DFT results

formula, symmetry, system, method, remark, result
monoclinic Ti3Mo5CN7, "Cm, no. 8", +1.2% biaxial strain in the (010) plane, GGA-PBE, -, mean density of states in a window of roughly ±0.4 eV centred on E_F 0.400 states/eV per atom; E(ε) − E(0) 5.665 meV atom⁻¹; ⟨σ_∥⟩ (tension positive) 7.778 GPa
orthorhombic NiAuSn8, "C222, no. 21", +2% biaxial strain in the (001) plane, GGA-PBE, doubtful, E(ε) − E(0) 6.058 meV atom⁻¹